AlAsInSb (P3m1) | HSE | computed smallest direct gap 0.630 eV | hole mass (harmonic mean over directions) 0.159 m_e